Calculated properties

Compound; Space group; Case; Method; Remark; Result
HgMgPb2Te4; #6; -; PET-OMat-S (machine-learned potential); -; lowest optical phonon at the zone centre (negative if imaginary) 17.69 cm⁻¹
silver sesquioxide; #43; (100)-plane biaxial strain: -1%; DFT-PBEsol; -; lowest optical phonon at the zone centre (negative if imaginary) 104.9 cm⁻¹
F5K2Sc; #123; -; r2SCAN+D3(BJ)-ATM; -; "lowest optical phonon at the zone centre (negative if imaginary) -40.67 cm⁻¹; mean electronic relative permittivity 1.912; long-wavelength refractive index (mean over directions) 1.383; birefringence (extraordinary less ordinary index) 0.014"
Zr6PtSb2; P-62m; +2.4% biaxial strain in the (11-20) plane; DFT-PBEsol; -; lowest optical phonon at the zone centre (negative if imaginary) 91.73 cm⁻¹
ilmenite-type nickel titanium trioxide; -; -; SevenNet-l3i5 (machine-learned potential); not the ground state; lowest optical phonon at the zone centre (negative if imaginary) 167.7 cm⁻¹
PtWZr6; #139; under uniaxial strain of -0.8% in the [110] direction; DFT-HSE06; -; lowest optical phonon at the zone centre (negative if imaginary) 103.7 cm⁻¹
CaGa2GePd; #107; -; DFT-PBEsol; -; "lowest optical phonon at the zone centre (negative if imaginary) 94.32 cm⁻¹; resistivity from phonons at 300 K (in the basal plane) 16.05 μΩ cm; resistivity from phonons at 300 K (along c) 22.19 μΩ cm; electron-phonon coupling constant λ 0.451; electrons' mean free path at 300 K 7.915 nm"
SiV2; #140; keeping the Mo2Si lattice; DFT-HSE06; -; lowest optical phonon at the zone centre (negative if imaginary) 92.85 cm⁻¹
Cd3Te5Zn2; #160; -; PET-MAD-S 1.6+D3(BJ) (machine-learned potential); -; "lowest optical phonon at the zone centre (negative if imaginary) 21.06 cm⁻¹; mean lattice thermal conductivity at 300 K 3.728 W/(m K); lattice thermal conductivity across the c axis at 300 K 4.138 W/(m K); mean lattice thermal conductivity at 300 K with a single isotope of each element 3.799 W/(m K)"
β-zirconium monosilicide; #63; +3% equibiaxial strain in (010), other strain components zero; MACE-MPA-0 (machine-learned potential); -; lowest optical phonon at the zone centre (negative if imaginary) 112.8 cm⁻¹
CdCu4S4Se; #160; -; PET-MAD-S 1.6 (machine-learned potential); -; lowest optical phonon at the zone centre (negative if imaginary) 30.00 cm⁻¹
Fr2K2OCl2; I4/mmm; -; optPBE-vdW; -; lowest optical phonon at the zone centre (negative if imaginary) 28.44 cm⁻¹
Pd9CdIn2; P-3m1; -; DFT-PBEsol; -; lowest optical phonon at the zone centre (negative if imaginary) 73.29 cm⁻¹
MgPd2SrZn2; #164; -; PET-OMat-S (machine-learned potential); -; lowest optical phonon at the zone centre (negative if imaginary) 60.45 cm⁻¹
WZrTa2Ge2; I4mm; -; DFT-r2SCAN; -; lowest optical phonon at the zone centre (negative if imaginary) 75.65 cm⁻¹
Cu3KSe2; #164; -; PET-OMAD-S (machine-learned potential); -; lowest optical phonon at the zone centre (negative if imaginary) 47.68 cm⁻¹
CGe7; #156; -; PET-MAD-S 1.6 (machine-learned potential); -; lowest optical phonon at the zone centre (negative if imaginary) 53.51 cm⁻¹
rhenium diboride; #166; (10-10)-plane biaxial strain: +0.8%; DFT-r2SCAN; -; lowest optical phonon at the zone centre (negative if imaginary) 83.82 cm⁻¹
F6NiSn; #148; under uniaxial strain of -3% in the [0001] direction; DFT-HSE06; -; lowest optical phonon at the zone centre (negative if imaginary) 92.54 cm⁻¹
Nb2WZr; #225; -; DFT-PBEsol; -; "lowest optical phonon at the zone centre (negative if imaginary) 144.1 cm⁻¹; electrons' mean free path at 300 K 2.363 nm"
Al2MgSe4; #111; -; DFT-r2SCAN; -; "lowest optical phonon at the zone centre (negative if imaginary) 93.38 cm⁻¹; mean lattice thermal conductivity at 300 K 12.81 W/(m K); lattice thermal conductivity across the c axis at 300 K 15.29 W/(m K); lattice thermal conductivity along the c axis at 300 K 7.845 W/(m K); mean lattice thermal conductivity at 300 K with a single isotope of each element 13.53 W/(m K)"
HfS4Sr2; #55; under uniaxial strain of +1% in the [010] direction; DFT-PBEsol; -; "lowest optical phonon at the zone centre (negative if imaginary) 22.04 cm⁻¹; mean electronic relative permittivity 6.237; long-wavelength refractive index (mean over directions) 2.498"
BaIrO6Rh; #149; under uniaxial strain of -0.5% in the [0001] direction; DFT-r2SCAN; -; lowest optical phonon at the zone centre (negative if imaginary) 86.29 cm⁻¹
CSn7; #25; -; DFT (LDA); -; lowest optical phonon at the zone centre (negative if imaginary) 38.55 cm⁻¹